Calculated properties

We ran DFT (r2SCAN) on the Ga–H complex (Ga_Al–H_i) in corundum (aluminium oxide) (total spin moment of 0 μB in the -1 charge state and 1 μB in the -2 charge state) (remark: such energies were too low in their lab check) and found that its vertical photoionization energy for electron emission from charge state -2 is 1.79 eV and its vertical luminescence energy for valence-band hole capture, initial defect charge -2 is 5.36 eV.
When tetragonal-phase (P4mm) PbZr0.5Ti0.5O3(001) with SrO-terminated SrVO3(001) top and bottom contacts shorted together (17 cation monolayers, terminated by (Zr,Ti)O2 planes, ordered alloy, strained cubic perovskite SrVO3 fitted to the film, sharp single-domain model) is calculated with PBEsol with a finer k-mesh on r2SCAN+rVV10 geometries (remark: the same calculation in HSE06 missed its lab check; sensitive to spin; carriers spilled into the film in r2SCAN+rVV10, so barriers and fields reflect a pinned band edge, not the interface), the electron Schottky barrier height with polarization pointing away from the interface is 1.38 eV, the electron injection barrier at the electrode to which the polarization points is -0.26 eV, the Schottky barrier for holes Φ_Bp (P away from the contact) is 1.05 eV and the p-type SBH (polarization into the interface) is 2.68 eV.
When an O atom (bonded to 2 In and 2 Zn; 3.10 Å from the defect) at an O vacancy holding one H (charge +1; as H on metal; the missing O was bonded to 1 Ga and 3 Zn; nearest metals Zn at 1.8 Å, Zn at 2.0 Å, Zn at 2.3 Å, Ga at 2.9 Å and Zn at 3.4 Å) in amorphous In-Ga-Zn oxide (In:Ga:Zn = 2:1:3) is calculated with LAK on r2SCAN geometries (remark: such values missed their lab check; a learned potential made the glass), the nuclear quadrupole coupling constant C_Q of ¹⁷O is 2.98 MHz.
We ran binary-encounter-Bethe (BEB) theory on G0W0 levels//ωB97X-D3(BJ) on gaseous W(CO)5(thf) (name: pentacarbonyl(tetrahydrofuran)tungsten) (remark: not checked against measurements) and found that its electron-impact ionization rate constant (Maxwellian EEDF, T_e = 2 eV) is 1.8e-15 m³/s, its electron-impact ionization rate constant (Maxwellian EEDF, T_e = 3 eV) is 9.7e-15 m³/s, its electron-impact ionization rate constant (Maxwellian EEDF, T_e = 5 eV) is 4.9e-14 m³/s and its electron-impact ionization rate constant (Maxwellian EEDF, T_e = 10 eV) is 2.3e-13 m³/s.
When gaseous Ni(C2Me2)(CO)2 (name: (2-butyne)dicarbonylnickel) is calculated with G0W0@ωB97X-D3(BJ)//ωB97X-D3(BJ) (remark: not checked against measurements), the negative of the energy of occupied level 19 relative to vacuum, counted from the highest, degenerate levels grouped is 25.0 eV and the negative of the energy of occupied level 20 relative to vacuum, counted from the highest, degenerate levels grouped is 34.8 eV.
We ran r2SCAN+rVV10//rev-vdW-DF2 on SiBr2I2* → SiBr2I* + I* on the Si/Ti-terminated C54-TiSi2(131) surface (lattice parameters a < b < c) (remark: the same calculation in rev-vdW-DF2 missed its lab check; it probably has a faster way to split; a reactant or product has no intact minimum; further bonds break past the saddle) and found that its E_TS − E(gas-phase reactant) is -2.63 eV.
We ran rev-vdW-DF2 on the reaction NH3* → NH2* + H* on Ir(111) precovered with 1.2 (Cp) per nm² (1.61 nm² cell) (remark: this method missed its lab check on clean surfaces' barriers; any barrier to entering the layer is left out) and found that its E_TS − E(gas-phase reactant) is 0.20 eV.
When an O atom (bonded to 1 In and 2 Ga; 3.60 Å from the defect) at an O vacancy (charge 0; the missing O was bonded to 1 In and 2 Ga; nearest metals Ga at 1.6 Å, Ga at 1.6 Å, In at 2.3 Å, Ga at 3.5 Å and Ga at 3.8 Å) in a-InGaZnO (In:Ga:Zn = 2:3:1) is calculated with DFT (r2SCAN) (remark: such values missed their lab check; a learned potential made the glass), the nuclear quadrupole coupling constant C_Q of ¹⁷O is 4.29 MHz and the η_Q is 0.68.
When thermal ALD of ZrSi2 on Si-terminated ZrSi2(021) (axes c < a < b) from ZrCpCl3, then SiHCl3, then H2 (doses: 10 Pa for 2 s then 100 Pa for 10 s then 100 Pa for 10 s, with 5 s purges) is calculated with a mean-field microkinetic model on r2SCAN+rVV10//rev-vdW-DF2 (worse than guessing on published processes) (remark: this model missed its lab check; the model has no sink for the precursor's carbon, so any that stays limits growth; some by-products' volatility is assumed; saturation is unsure, as dense layers rebuild the surface; no growth of ZrSi2, with solid ZrCl3 favoured; that may be false, as this functional puts deposition too far uphill), the net growth per cycle (GPC) of Si at 100 °C is 0.0076 atoms/nm², the net growth per cycle (GPC) of Zr at 100 °C is 0.00 atoms/nm², the net growth per cycle (GPC) of Si at 200 °C is 0.00 atoms/nm², the net growth per cycle (GPC) of Zr at 200 °C is 0.00 atoms/nm², the net growth per cycle (GPC) of Si at 300 °C is -0.070 atoms/nm² and the net growth per cycle (GPC) of Zr at 300 °C is -0.035 atoms/nm².
We ran DD-PBE0 on HSE06 geometries on the F–F complex (F_O–F_O) in ordered Hf0.5Zr0.5O2 [No. 7] (polar orthorhombic phase, Hf and Zr in alternate (001) planes, charge +1, spin 1/2, on the O site with 1 Hf and 2 Zr at a mean 2.11 Å and the O site with 2 Hf and 1 Zr at a mean 2.11 Å, about C1 symmetry, nucleus: Zr with 7 O at 2.03 to 2.30 Å, 3.47 Å from the atom with the most spin) (remark: this charge is never the stable one) and found that its N↑ − N↓ in the atom's Voronoi cell is 0.008 electrons.
When the reaction Rh(Me-amd)(CO)2* + O* → Rh(CO)2* + CH3NC(CH3)(O)NCH3* on Rh(111) precovered with 10.2 O per nm² (1.57 nm² cell, Me-amd: N,N'-dimethylacetamidinate) is calculated with harmonic transition-state theory on optB88-vdW//rev-vdW-DF2 (remark: the same calculation in rev-vdW-DF2 missed its lab check on clean surfaces' barriers; the barrier may be too high, as the path starts above the reactants' lowest state; DFT didn't follow the whole path; may be too fast, as any rise to the separated fragments isn't counted), the log10 of the forward rate constant in s⁻¹ at 200 °C, per site at unit coverages is -35.4, the log10 of the forward rate constant in s⁻¹ at 300 °C, per site at unit coverages is -26.9 and the log10 of the forward rate constant in s⁻¹ at 400 °C, per site at unit coverages is -20.9.
When the reaction Te-O + H2O → Te-OH + H-O of one molecule with one Te-O bond in amorphous TeO2 (at one 2.13 Å bond picked as typical, with the attacked Te bonded to 4 O, and the leaving O to 2 Te at an angle of 132° to the bond) is calculated with r2SCAN+rVV10 (remark: barely checked against measurements; a learned potential made the glass; other bonds change too; probably about 0.2 eV too low, to judge by coupled cluster on molecules), the activation barrier ΔE‡ referenced to the molecule's most stable precursor state at the bond is 1.26 eV.